Calculated properties

monoclinic NaCrO$_2$ (sodium chromium oxide) [C2/m], +3% (001) biaxial strain by GGA-PBEsol => magnetization M 0.00 Bohr magnetons per atom
1T-platinum(IV) selenide, +1.6% (0001) biaxial strain by optB88-vdW (remark: doubtful: it relaxed to a cell whose proportions differ from the given one's by over 8%) => calculated band gap 0.00 eV [experimental value: PtSe2 (1T, P-3m1): band gap 0.62 eV (film, bilayer, scanning tunneling spectroscopy)]
rhombohedral lanthanum iron oxide, at a pressure of 2 GPa by GGA-PBE (remark: doubtful) => CBM effective mass 1.74 m_0
hexagonal PtHf$_3$ [P6$_3$/mmc] by GGA-PBEsol => mass density 15.75 g/cm^3, average nearest-neighbor distance 2.900 angstrom, lattice parameter a 5.931 angstrom, c 5.056 angstrom, ⟨d⟩ from the Hf site to its 12 NNs 3.014 angstrom
rhombohedral ordered AlP$_{0.6}$As$_{0.4}$ [R3m], +2% [0001] uniaxial strain by MACE-MPA-0 (machine-learned potential) => average volume per atom 21.9 Å3/atom
MoSeS [P-3m1] by r2SCAN+D3(BJ) => lattice parameter a 3.233 angstrom, c 25.34 angstrom, mass density 5.994 g/cm^3, average nearest-neighbor distance 2.464 angstrom, smallest first-neighbour distance of selenium 2.512 angstrom, longest Se–neighbour distance in the first coordination sphere 2.513 angstrom
Ta2NbSbO10 [Pm] by GGA-PBE => smallest first-neighbour distance of tantalum 1.873 angstrom, longest Ta–neighbour distance in the first coordination sphere 2.260 angstrom
orthorhombic Hf$_3$PbSe$_8$ [Cmmm] by RPBE => N(E) within ~0.4 eV of E$_F$ 0.429 states/eV per atom
MoTe$_2$ (molybdenum(IV) telluride), 2D slab, in-plane strain: -0.5%, biaxial by GGA-PBE => valence band maximum below the vacuum level 4.82 eV
orthorhombic ordered Ga$_{0.5}$Al$_{0.5}$As [Pmn2$_1$] by HSE06@PBE => calculated band gap 1.96 eV
monoclinic Ga$_2$GeSiO$_7$ [Cm] by r²SCAN (remark: doubtful) => direction-averaged hole mass m$_h$ (harmonic mean) 2.191 m_0
cubic RePb$_2$LiO$_6$ [Fm-3m] by mBJ => calculated lowest direct bandgap 2.411 eV